Computed values

r²SCAN run on non-crystalline In–Ga–Zn oxide with [In]:[Ga]:[Zn] = 3:1:1, In atom (bonded to 6 O; 3.13 Å from the defect) at an O vacancy holding two H (charge +2; as one H on metal and a hydroxyl; the missing O was bonded to 1 In and 3 Zn; nearest metals In at 2.0 Å, Zn at 2.1 Å, Zn at 2.3 Å, Zn at 2.8 Å and Zn at 3.1 Å) (remark: not checked against measurements; a learned potential made the glass; without the cell's charged background, about 0.2 eV higher per unit of positive charge; with the core hole its sign may differ) finished: initial-state In 1s core-level binding energy shift relative to the In average in the defect-free film = -0.20 eV, In 1s binding energy shift in the initial-state approximation, relative to the same atom without the defect = 0.03 eV
CCSD(T)//ωB97X-D3(BJ) run on gaseous GaMeCl2, name: dichloro(methyl)gallium finished: vertical ionisation energy (VIE) = 11.20 eV
PBEsol on r2SCAN geometries run on monoclinic HfO2(010) between TiN(001) electrodes, O vacancy (2.0 Å into the monoclinic HfO2(010) from the electrode's outer plane; nearest its centre are Hf at 1.7 Å, Hf at 1.8 Å and O at 2.0 Å) in a stack (remark: atoms' shifts narrowly missed their lab check; one small model of the interface; the stack has a lower, rebuilt form) finished: initial-state O 1s XPS shift produced by the defect at a single atomic site 2.7 Å from its center = 0.13 eV, initial-state contribution to the defect-induced N 1s binding-energy shift ΔE_B of an individual atom 2.8 Å from the defect center (algebraically lower of 2 distinct shifts at that distance) = -0.02 eV, defect-induced N 1s core-level binding energy shift (initial-state approximation, single atom at 2.8 Å from the defect centre, higher-valued of 2 groups there) = 0.13 eV, initial-state Hf 4f XPS shift produced by the defect at a single atomic site 2.8 Å from its center = -0.31 eV, initial-state N 1s XPS shift produced by the defect at a single atomic site 2.9 Å from its center = 0.05 eV, initial-state N 1s XPS shift produced by the defect at a single atomic site 3.0 Å from its center = 0.07 eV
r²SCAN run on vacant O site near the interface of (001)-oriented monoclinic HfO2 on amorphous SiO2, 1.9 Å into the amorphous SiO2 from interface 2, at a site bonded to 2 Si (remark: one site in one model; a nearby site is lower; a lower state of another sort isn't counted; the same calculation in HSE06 missed its lab check) finished: effective electron correlation energy, U_eff, of the defect in charge state +1 = -2.57 eV
a collision-limit estimate on ωB97M(2)//PBE0-D3(BJ) run on the gas-phase reaction Fe(CO)4(NMe3) → Fe(CO)3(NMe3) + CO (remark: not checked against measurements; far from the other functionals; a ground state's spin is unsure) finished: common logarithm of an upper bound on the high-pressure-limit rate constant in s⁻¹ at 200 °C = -4.3, common logarithm of an upper bound on the high-pressure-limit rate constant in s⁻¹ at 300 °C = -0.1, common logarithm of an upper bound on the high-pressure-limit rate constant in s⁻¹ at 400 °C = 2.8
harmonic transition-state theory on optB88-vdW//rev-vdW-DF2 run on dissociation of adsorbed SiHI into SiH* and I* on Si-terminated t-MoSi2(112) (tetragonal) (remark: the same calculation in rev-vdW-DF2 missed its lab check on barriers; the surface itself rearranges) finished: log10 of the forward rate coefficient in s⁻¹ at 200 °C = 10.8, log10 of the forward rate coefficient in s⁻¹ at 300 °C = 11.2, log10 of the forward rate coefficient in s⁻¹ at 400 °C = 11.4, log10 of the reverse reaction rate per site in s⁻¹ at unit coverages and 300 °C = 8.8
rev-vdW-DF2 run on the reaction acac* + O* → CH3C(O)CHC(CH2)O* + OH* on Ru(10-11), acac: acetylacetonate (remark: this method missed its lab check) finished: activation energy relative to the separately adsorbed reactants = 1.13 eV
rev-vdW-DF2//r2SCAN+rVV10 run on H-covered Si0.5Ge0.5(001)-2×1, coherently strained to Si (−2.0% in-plane strain), reaction BH3(g) + H* → BH2* + H2(g) (exchange with a surface group; the two bonds swap partners) at a surface Si atom, 2.36 nm² cell (remark: not checked against measurements; one random arrangement of the alloy) finished: pre-reaction adsorption energy, negative when bound = -0.78 eV